Compound  Space group  experiment  Theory  Remark  Formation enthalpy [eV per atom]
Mn2Fe2PtNi5  P4mm  -  PET-OMat-S (machine-learned potential)  -  -0.05
Al<sub>2</sub>As<sub>3</sub>In<sub>4</sub>Sb<sub>3</sub>  Cm  -  GGA-PBE  -  -0.18
MoN<sub>2</sub>Zr  P4/mmm  -  GGA-PBE  -  -0.89
Au<sub>5</sub>B<sub>2</sub>Mg<sub>2</sub>V  P4/mbm  -  GGA-PBE  -  0.10
niobium(IV) sulfide  P4<sub>2</sub>/mnm  NbS2 (phase not stated): formation enthalpy = -1.23 eV/atom (298.15 K)  PET-OMAD-S (machine-learned potential)  -  -0.97
CuF<sub>6</sub>Hf  P-1  -  PET-MAD-S 1.6 (machine-learned potential)  doubtful  -3.12
Sn2SeTe3  P3m1  -  GGA-PBE  doubtful: it includes the strain energy of another functional's geometry  -0.04
CGaSc<sub>3</sub>  Pm-3m  -  GGA-PBEsol  -  -0.71